DFT results

Compound  Symmetry  System  Theory  Remark  Result
Mo3WSe3Te5  No. 1  substitutional Sb impurity at the Te site (Sb_Te) (site 2 of 5), 1 in 10  r2SCAN+rVV10  -  computed largest Eg near the Fermi energy 0.592 eV; computed occupied-unoccupied gap 0.000 eV
MoBr4 (molybdenum(IV) bromide)  No. 12  -  optB86b-vdW  -  magnetization M 0.16 μ_B/atom
CuSc5S8  No. 216  neutral Cu-on-S antisite (Cu_S) (next to 1 Cu and 3 Sc), 28-atom cell, from the pure elements  r2SCAN+D3(BJ)  -  defect formation energy 4.99 eV
Co4Ga3Ge  P4/mmm  (110) surface, 4.0 Å film  HSE12  doubtful  WF 4.33 eV
CdHg4SSe4  Imm2  -  DFT (PBEsol)  without LO-TO splitting  highest phonon wavenumber at q = 0 (without LO–TO splitting) 232 1/cm
Al6PtNiCo4  No. 12  -  PET-OMat-S (machine-learned potential)  -  bulk modulus 165 GPa
AlCuAgTi  No. 99  -  r2SCAN meta-GGA  -  mean density of states in a window of roughly ±0.4 eV centred on EF 0.625 states/eV per atom
KNaCdSnS4  I-4  -  PBEsol+D3  doubtful: it includes the strain energy of another functional's geometry  ΔHf -0.92 eV per atom